Simulation summary

When an O atom (bonded to 2 In and 1 Ga; 2.01 Å from the defect) at interstitial H (charge +1; as a hydroxyl; nearest metals Ga at 2.4 Å, Zn at 2.4 Å, In at 3.1 Å, Ga at 3.3 Å and Ga at 3.3 Å) in amorphous InGaZnO4 with a low mass density of 5.24 g cm⁻³ is calculated with r²SCAN (remark: such values missed their lab check; a learned potential made the glass), the ¹⁷O quadrupolar coupling constant C_Q is 4.24 MHz and the asymmetry parameter η of the electric field gradient tensor is 0.24.